Computed values

Within a mean-field microkinetic model on rev-vdW-DF2 (worse than guessing on published processes), thermal ALD of PtSi on Si-terminated PtSi(011) (axes b < a < c) from Pt(MeCp)(CH3)3, then SiHCl3, then H2 (doses: 10 Pa for 2 s then 100 Pa for 10 s then 100 Pa for 10 s, with 5 s purges) (remark: this model missed its lab check; growth from the precursor alone may be false; the model has no sink for the precursor's carbon, so any that stays limits growth; saturation is unsure, as dense layers rebuild the surface; no growth of PtSi, with solid C favoured; that may be false, as this functional puts deposition too far uphill; not yet steady) is found to have a net Pt growth per cycle at 300 °C of 0.00 atoms/nm² and a net Si growth per cycle at 300 °C of 0.00 atoms/nm².